Simulation summary

F-43m InP(110) on I-42d CdSnP2(101), fit 3 was studied in r2SCAN+rVV10 with HSE06 band edges, where its ΔE_v (InP relative to CdSnP2) equals -0.113 eV and its ΔE_c (InP relative to CdSnP2) equals 0.0701 eV.
Within r2SCAN+rVV10 with HSE06 band edges, R-3c Al2O3(01-12) on Pmc21 AlInN2(010) [wurtzite (10-10)] is found to have a ΔE_v (Al2O3 relative to AlInN2) of -2.47 eV and a ΔE_c (Al2O3 relative to AlInN2) of 3.21 eV.